First-principles data

Compound  Space group  System  Method  Remark  Result
Ru substituting for Al at the coincidence interface of NiAl(110) with Si-terminated 3C-SiC(111)  -  solute occupying the most compressed Al site, one per 1.16 nm², surface cells matched 10:14, rotated by 10.9°, SiC strained 1.4% and -0.6%  r²SCAN  not checked against measurements; an idealized interface, with no sites tried inside the SiC  E_seg vs. substitutional solute in bulk NiAl (E_seg < 0: segregation favored) 0.08 eV
Pt2Al3  P-3m1  free-standing 0.75 nm diameter [10-10] nanowire, 20 atoms per repeat, as Al12Pt8, 300 K, current along the wire  PBEsol + non-self-consistent spin-orbit coupling on rescaled r²SCAN geometries  not checked against measurements; partly reconstructed from the ideal cut; a lower structure may have been missed  G_ball (ΔEF = -0.2 eV) 1.65 G₀; G_ball (ΔEF = -0.1 eV) 1.71 G₀; G_ball (ΔEF = +0.1 eV) 1.79 G₀; G_ball (ΔEF = +0.2 eV) 1.06 G₀
hydroxylated α-Al2O3(0001) slab carrying 15.3 bridging OH groups per square nanometre  -  reaction O-H* + Zr(OMe)4 → O-Zr(OMe)3* + MeOH (first ligand exchange), in-plane supercell area of 1.37 nm²  transition-state theory on HSE06-D3(BJ)//r²SCAN+rVV10  r2SCAN+rVV10 missed its lab check on barriers; the products lie above the transition state  common logarithm of the rate coefficient in s⁻¹ for reaction from the adsorbed state at T = 100 °C 9.7; common logarithm of the rate coefficient in s⁻¹ for reaction from the adsorbed state at T = 200 °C 10.4; common logarithm of the rate coefficient in s⁻¹ for reaction from the adsorbed state at T = 300 °C 10.9; common logarithm of the rate coefficient in s⁻¹ for reaction from the adsorbed state at T = 400 °C 11.2
bixbyite indium sesquioxide  -  carbon substituting for oxygen next to a hydrogen interstitial defect, charge 0, spin 1/2, about C1 symmetry, nucleus: In with 5 O at 2.14 to 2.22 Å and 1 C at 2.40 Å, 2.4 Å from the atom with the most spin  HSE  this charge is never the stable one; the isotropic part lacks core polarization  A(¹¹⁵In) principal value (smallest in magnitude) -14.4 MHz; indium-115 hyperfine tensor eigenvalue with the second-largest absolute value -40.2 MHz; largest-magnitude principal value of the ¹¹⁵In hyperfine tensor -42.0 MHz
gaseous Co(MeCp)2  -  name: bis(methylcyclopentadienyl)cobalt  G0W0@ωB97X-D3(BJ)//ωB97X-D3(BJ)  not checked against measurements  electron binding energy of occupied level 31, numbered downward from the highest with degenerate levels taken together 22.3 eV; electron binding energy of occupied level 32, numbered downward from the highest with degenerate levels taken together 23.7 eV; electron binding energy of occupied level 33, numbered downward from the highest with degenerate levels taken together 26.8 eV
wurtzite gallium(III) nitride  P63mc  cadmium substituting for gallium next to indium substituting for gallium, charge 0, spin 1/2, about Cs symmetry, nucleus: Ga with 4 N at 1.94 to 1.95 Å, 4.36 Å from the atom with the most spin, mean of 2 alike  PBEsol on HSE06 geometries  -  ⁶⁹Ga nuclear quadrupole coupling eQV_zz/h 2.33 MHz; Voronoi atomic spin population ρ 0.001 electrons
Si(110) with a monolayer of F (one on each outermost Si atom)  -  etch step (*Si)(*SiF)SiF2 + F2(g) → (*Si)SiF3 + *SiF2 (F2 breaking the Si-Si chain bond; once the site has reacted with 1 F2), simulation cell of 1.25 nm²  r²SCAN+rVV10  so low a frequency is only rough  lower limit on the imaginary-mode frequency νi at the saddle point 159 cm-1
AlHF* → AlF* + H* step on Al-terminated D0₂₃-ZrAl3(110)  -  -  RPBE//rev-vdW-DF2  -  activation barrier relative to the adsorbed reactant 0.27 eV
Ni3Si (trinickel silicide)  Pm-3m  nitrogen interstitial defect next to a nickel-site vacancy  RPBE  not checked against measurements  E_f − E_f,min for N sites, Ni-rich limit bounded by zero native defect formation energy 0.77 eV; E_f − E_f,min for N sites, Si-rich limit bounded by zero native defect formation energy 0.23 eV; formation energy relative to the most stable N site, at the midpoint of the chemical potential range 0.50 eV
monoclinic hafnium dioxide  P21/c  barium substituting for hafnium next to an oxygen-site vacancy, charge +1, spin 1/2, on the O site with 3 Hf at a mean 2.08 Å, about C1 symmetry, nucleus: Hf with 7 O at 2.02 to 2.32 Å, 4.81 Å from the atom with the most spin  HSE  this charge is never the stable one; the isotropic part lacks core polarization  isotropic hyperfine coupling constant of ¹⁷⁷Hf -0.74 MHz; axial part (A∥ − A_iso)/2 of the ¹⁷⁷Hf hyperfine tensor 0.04 MHz
rutile-structured TiO2 with B-for-Ti and F-for-O substitutions (1 and 1, respectively, per 16-f.u. supercell)  -  lowest-energy arrangement identified, unstressed, P1, a ≤ b in the ideal rutile setting, single-domain constant-strain response at 0 K  GGA-PBEsol  the same calculation in r2SCAN+rVV10 missed its lab check; the rutile cell can't hold a distortion that may lower it; the cell is polar, so this may be a frozen ferroelectric's response; undoped rutile TiO2 comes out much too soft  mean static dielectric constant ε0 168; zero-frequency relative permittivity along a 127; static permittivity εb 134; static dielectric constant along c 245
a single In adatom on bare Ge(100), with buckled dimers (p(2×2))  -  -  r²SCAN+rVV10  -  shortest interatomic distance to Ge at the top of the lowest hopping barrier 2.93 Å; perpendicular height at the transition state for the most favourable hop, referenced to the clean surface's highest atom 1.45 Å; Bader charge at the saddle point of the lowest-barrier hop 0.47 e; magnitude of the adatom's Hirshfeld spin moment at the transition state of the lowest-barrier hop 0.14 μB
bare Rh(111)  -  Co atom (bonded to H, 4 C and Co, and to Rh of the surface) of intact adsorbed dicobalt hexacarbonyl tert-butylacetylene, coverage 1.01 per nm²  r²SCAN ΔSCF on r²SCAN+rVV10 geometries  not checked against measurements; partly dissociated, with a bond stretched by over 18%; at best metastable, as a reacted form is lower; less sure for a transition metal in a compound  core-level Co 2p3/2 binding-energy shift (relative to Co bonded to 5 C and Co in gaseous CCTBA, after adding the adsorbate-free surface's work function) -2.95 eV; initial-state part of the Co 2p3/2 shift (relative to Co bonded to 5 C and Co in gaseous CCTBA, after adding the adsorbate-free surface's work function) -0.63 eV; final-state (screening) part of the Co 2p3/2 shift (relative to Co bonded to 5 C and Co in gaseous CCTBA, after adding the adsorbate-free surface's work function) -2.32 eV
wurtzite-structure ZnO with 4.17% cation-site occupancy by germanium and 4.17% charge-compensating metal-site vacancies  -  0 GPa, one Zn44Ge2O48 quasirandom supercell, lowest of the unconstrained ferroelectric switching paths found, 48 formula units  r²SCAN+rVV10  not checked against measurements  transition-state energy for polarization switching, relative to the initial polar state 42.1 meV per formula unit
amorphous In-Ga-Zn-O (In:Ga:Zn = 1:4:1)  -  O atom (bonded to 3 Ga; 2.79 Å from the defect) at an O vacancy (charge +2; the missing O was bonded to 2 Ga and 1 Zn; nearest metals Ga at 2.1 Å, Ga at 2.4 Å, Ga at 2.8 Å, Ga at 3.0 Å and Zn at 3.2 Å)  r²SCAN  such values missed their lab check; a learned potential made the glass  ¹⁷O quadrupolar coupling constant C_Q 5.62 MHz; EFG tensor asymmetry 0.55
IrF on the (100) surface of iridium  -  -  optB88-vdW//rev-vdW-DF2  the same calculation in rev-vdW-DF2 missed its lab check  formation energy, ΔE_form, using solid Ir, HF gas and H2 gas as references -0.30 eV
tetragonal lead titanium oxide  P4mm  scandium substituting for lead, growth conditions chosen to minimise the dopant's formation energy, chemical potentials of -5.62 eV (Sc) and 0 eV (Pb) referenced to the elements  r²SCAN with HSE06 band edges  not checked against measurements  ΔEf(q = +1) with the Fermi energy at the VBM -0.95 eV; ΔEf(q = 0) with the Fermi energy at the VBM 2.01 eV; energy of defect formation with the Fermi level at the gap centre 0.57 eV
the aqueous cleavage of the Si-O bond of Si(NH2)2(OH)-OSiH3 (a cluster model of silicon oxynitride) by two HF  -  3 further explicit waters, etchant at 1 mol/L, its parts already together, associative path  ωB97M-V/SMD//B3LYP-D4  this method missed its lab check  electronic energy of the reactant complex relative to the isolated reactants -74.5 kJ mol⁻¹; electronic energy of the first transition state (Si–F bond formation with hydrogen transfer) with respect to the isolated reactants -61.0 kJ mol⁻¹; electronic energy change from the separated reactants to the first intermediate (adduct) -122.7 kJ mol⁻¹; electronic energy of the transition state involving 2 hydrogen transfers (TS2) referenced to the infinitely separated reactants -106.5 kJ mol⁻¹; electronic energy of the addition intermediate Int2 relative to the separated-reactant asymptote -158.0 kJ mol⁻¹; relative electronic energy of the third saddle point, Si-O bond forming and one H transfer, referenced to the infinitely separated reactants -117.4 kJ mol⁻¹
Si-terminated fluorite CoSi2(111) / 3 atomic planes of Ta-terminated rock-salt TaN(111) / Si-terminated fluorite CoSi2(111) junction  -  layers given from bottom to top, coincidence supercell of 9:13:9 surface cells, strain ≤ 0.4%, close-packed directions rotated by 14° then 14° from one crystal to the next, both leads in the same orientation  r²SCAN  this method missed its lab check; an idealized interface  Wad at the lower CoSi2/TaN interface 3.98 J/m^2
amorphous In-Ga-Zn-O (In:Ga:Zn = 2:1:1)  -  O atom (bonded to 2 In, 1 Ga and 1 Zn; to 1 In, 1 Ga and 1 Zn without the defect; 2.54 Å from the defect) at an O vacancy with one H 3.7 Å away (charge -1; as H on metal; the missing O was bonded to 1 In, 1 Ga and 1 Zn; the metals nearest to the vacant site are In at 2.2 Å, In at 2.6 Å, Ga at 3.3 Å, Zn at 3.6 Å and Ga at 3.8 Å)  LAK on r²SCAN geometries  such values missed their lab check; a learned potential made the glass; it may ionize in a larger cell; metals trap two of the electrons, and in HSE06 such forms are almost never as stable as charge +1; includes a lasting rearrangement of the glass  ¹⁷O quadrupolar coupling constant C_Q -3.26 MHz
H12Si108 model of a-Si:H with 10% H  -  one Kr atom, energetically preferred site in one glass model, centered 2.32 Å from the nearest atom of the unperturbed network, closest approach Kr–H at 2.53 Å  PBE0-D3(BJ) on r²SCAN+rVV10 geometries  not checked against measurements; a learned potential made the glass  incorporation energy relative to the isolated gas species (negative if bound) 0.08 eV
IrSi  Pnma  Mg on Ir's site, rich limits set by the pure elements or spontaneous vacancies, ignoring other compounds  PBEsol on r²SCAN geometries  not checked against measurements  Mg impurity formation energy in the Ir-rich limit, referenced to bulk Mg 0.81 eV; Mg impurity formation energy in the Si-rich limit, referenced to bulk Mg -0.64 eV
orthorhombic antipolar Hf0.5Zr0.5O2 (space group No. 61, Pbca) containing gallium on 12.5% of its cation sites and charge-balancing oxygen vacancies on 3.12% of its O sites  -  coherent with the (001) plane of the polar phase at 0% biaxial strain, in its own most stable orientation, one SQS supercell (Hf14Zr14Ga4O62)  HSE06 on r²SCAN+rVV10 geometries  not checked against measurements  energy difference from the polar Pca2_1 film, E − E_film(Pca2_1) 33.9 meV per formula unit
Ru (ruthenium metal)  Fm-3m  constant hydrostatic P = −2 GPa, tension ∥ [111], other σij relaxed, σ and ε referenced to the state under P alone  r²SCAN  -  ΔH at tensile strain ε = 1% 2.4 meV per atom; ΔH at tensile strain ε = 2.5% 14.8 meV per atom